formula	space group	theory	result
Tm4Te4O26S4	P-1	r2SCAN	formation energy from the elements -2.13 eV per atom
Ti3Ta	Imm2	r2SCAN	number of electrons in occupied 3d states per Ti atom 2.9; band center ε_3d − E_F of occupied Ti states -1.33 eV; number of electrons in occupied 5d states per Ta atom 4.2; band center ε_5d − E_F of occupied Ta states -1.78 eV
CdAgCsTe2	I-4m2	r2SCAN+rVV10	slope of E_g versus pressure 82.3 meV/GPa; calculated bandgap volume deformation potential α_V -2.08 eV; calculated change in the smallest direct energy gap per unit volumetric strain -2.08 eV; inverse volume compressibility 25.2 GPa
OsV8	I4/mmm	r2SCAN	absorptive part of the interband relative permittivity at 0.5 eV 63; absorptive part of the interband relative permittivity at 0.75 eV 27; absorptive part of the interband relative permittivity at 1 eV 22; absorptive part of the interband relative permittivity at 1.25 eV 22; absorptive part of the interband relative permittivity at 1.5 eV 23; absorptive part of the interband relative permittivity at 2 eV 27
MgCa2	Cmcm	r2SCAN	average Mg Bader charge -1.59 e
Y3SiS2	P-3m1	r2SCAN	ħω_p (intraband, unscreened) 3.99 eV; lowest unscreened intraband plasma energy over electric-field directions 3.90 eV; energy of the lowest plasmon mode 16.87 eV; solar absorptance α_s (opaque) 58 %; daylight transmission at 10 nm thickness 48 %; spectral width of the indefinite-permittivity range 0.00 eV
Sc4PS2	Cmcm	r2SCAN	EFG V_zz (P) 4.34 ×10²¹ V/m²; EFG asymmetry parameter η at the P site 0.54; EFG V_zz (S) -1.05 ×10²¹ V/m²; EFG asymmetry parameter η at the S site 0.04; magnitude of the S quadrupole coupling constant 1.75 MHz; highest NQR transition frequency for S 0.877 MHz
Pb3YbCa2Li3	P-6m2	r2SCAN	average Li Bader charge 0.85 e; average Ca Bader charge 1.33 e; average Yb Bader charge 1.33 e; average Pb Bader charge -2.18 e